{"formula": "the aqueous cleavage of the Si-Si bond of Si(OH)2-Si on an edge of a ten-atom cage cut from silicon and capped with H, as on a (100) face (a cluster model of silicon) by HF2⁻ with NH4⁺", "case": "3 further explicit waters, etchant at 1 mol/L, its parts already together, associative path", "xc": "ωB97M-V/SMD//B3LYP-D4", "remark": "this method missed its lab check", "electronic energy change from the isolated reactants to the product complex [kJ mol⁻¹]": -146.7}
{"formula": "a Si vacancy near the interface of SiO2 on relaxed Si0.75Ge0.25(001)", "case": "1.2 Å into the Si0.75Ge0.25 from interface 1, at a site bonded to 1 Ge + 1 O + 2 Si, Fermi level at the VBM of Si0.75Ge0.25, against Si", "xc": "HISS", "remark": "one site in one model; includes a wider rearrangement of the stack; its rebonding leaves an atom further out short of a bond; not converged with the cell's size; not checked against measurements", "formation energy of the defect with charge q = -1 [eV]": 4.09, "formation energy of the defect with charge q = -2 [eV]": 5.46}
{"formula": "amorphous In-Ga-Zn-O (In:Ga:Zn = 1:1:2)", "case": "Ga atom (bonded to 4 O at 1.81 to 1.86 Å), sample 7, generated by quenching, no defect introduced", "xc": "r2SCAN with semicore states", "remark": "such values missed their lab check; a learned potential made the glass", "nuclear quadrupole coupling constant C_Q of ⁷¹Ga [MHz]": 11.0}
{"formula": "hafnium zirconate", "sg": "Pc", "case": "magnesium on the hafnium site adjacent to tungsten on the hafnium site (Mg_{Hf}–W_{Hf}), alloy with ordered site occupancies, energetically preferred defect structure taken separately for each charge", "xc": "HSE06", "remark": "not checked against measurements", "V_rel (q = -2, E_F = VBM) [Å^3]": -0.5, "relaxation volume at charge -2, Fermi level at the bottom of the conduction band [Å^3]": -4.0}
{"formula": "amorphous gallium-zinc oxide (2:1 Ga:Zn)", "case": "O atom (bonded to 2 Ga and 1 Zn; 3.35 Å from the defect) at interstitial H (charge +1; as a hydroxyl; nearest metals Zn at 2.4 Å, Ga at 2.4 Å, Ga at 2.6 Å, Zn at 2.6 Å and Ga at 2.8 Å)", "xc": "HSE06 on r2SCAN geometries", "remark": "such values missed their lab check; a learned potential made the glass; includes a lasting rearrangement of the glass", "oxygen-17 quadrupolar coupling C_Q [MHz]": 5.60}
{"formula": "rutile (titanium(IV) oxide)", "case": "technetium on the titanium site (Tc_{Ti}), charge +1, spin 1, about C2 symmetry, nucleus: Ti with 6 O at 1.93 to 1.99 Å, 3.58 Å from the atom with the most spin, mean of 2 alike", "xc": "DD-PBE0 on HSE06 geometries", "Voronoi spin population of the atom [electrons]": 0.016}
{"formula": "zinc-blende SiGe", "sg": "F-43m", "case": "gold on the silicon site (Au_{Si}), ordered-alloy cell, N↑ − N↓ equivalent to 1 μB with defect charge 0 and 0 μB with defect charge -1", "xc": "r2SCAN", "remark": "the spin is unsure; other motions may carry the capture; such barriers missed their lab check, and real ones can be far lower", "non-radiative hole-capture barrier by Marcus theory, starting from charge state -1 [eV]": 0.38}
{"formula": "silicon interstitial in the subsurface region of Ru(10-11)", "case": "1.5 × 10¹⁴ Si atoms/cm², most stable position in the 2.15–4.3 Å depth range", "xc": "RPBE on rescaled rev-vdW-DF2 geometries", "remark": "the same calculation in rev-vdW-DF2 missed its lab check on pure metals; metastable, as a structure with a displaced host atom lies over 1 eV lower", "absorption energy (Si taken from solid Si, negative if exothermic) [eV]": 3.86, "relative energy vs. surface Si [eV]": 5.57}
{"formula": "Cl-substituted 2H-WSe2 (P63/mmc, 6.25% of the Se sublattice, 2.0×10²¹ dopants/cm³)", "case": "layered bulk crystal, periodic neutral dopants, pristine r2SCAN+rVV10 cell, no SOC", "xc": "TASK on r2SCAN+rVV10 geometries", "remark": "the same calculation in HSE06 missed its lab check", "theoretical Δ(E_C − E_V) on doping for the host-like band edges [eV]": -0.037}
{"formula": "Si(001)–Si4O5N2 interface", "case": "O atom (bonded to 3 Si at 1.75 to 1.92 Å; 4.7 Å from the defect's centre; 0.7 Å into the amorphous Si4O5N2 from the interface) at an N vacancy (charge +1; 1.6 Å into the amorphous Si4O5N2 from the interface) in a stack", "xc": "HSE06 ΔSCF", "remark": "atoms' shifts narrowly missed their lab check; one small model of the interface", "O 1s core-level shift (CLS) referenced to the same atom in the defect-free cell [eV]": 2.17}
{"formula": "Al2O3/In0.5Ga0.5As(110) interface", "case": "As atom (bonded to 1 Si at 2.42 Å, 1 Ga at 2.49 Å and 1 In at 2.67 Å; bonded to the added Si; 0.6 Å into the In0.5Ga0.5As from the interface) at a Ga dangling bond (backed by three As) with Si in place of the Ga (charge +1; spin moment 1 μB; 1.0 Å into the In0.5Ga0.5As from the interface) in a stack", "xc": "HSE06", "remark": "one small model of the interface; the alloy is an ordered stand-in", "ground-state intrinsic atomic orbital charge q_IAO of As [e]": -0.24}
{"formula": "cobalt metal", "sg": "Fm-3m", "case": "phosphorus interstitial migration, FM order, P2 atmosphere at 1 bar, ideal dilute solution model, compound phases excluded", "xc": "r2SCAN + harmonic transition-state theory on rescaled RPBE geometries and vibrations", "remark": "not checked against measurements; this functional tends to overestimate metals' moments", "log₁₀ of the permeability Φ (atoms m⁻¹ s⁻¹) at 100 °C": -17.1, "log₁₀ of the permeability Φ (atoms m⁻¹ s⁻¹) at 400 °C": -1.3, "log₁₀ of the permeability Φ (atoms m⁻¹ s⁻¹) at 800 °C": 6.1}